DFT results

formula  space group  case  functional  remark  surface energy per unit area [J m-2]
Ta2NbVN4  P-6m2  (11-20) surface, 7.2 Å film  r2SCAN meta-GGA  doubtful  3.1